Calculations on monoclinic BaSrTiPbO6 (Cm, #8) with SCAN (remark: doubtful: it includes the strain energy of another functional's geometry) yield a mixing enthalpy with respect to Imm2 BaSrPb2O6 and Imm2 BaSrTi2O6 of 19.84 meV/atom.